Calculated properties

r2SCAN predicts that Mg2CoIr5B2 (space group P4/mbm) has a formation energy per atom of -0.43 eV per atom.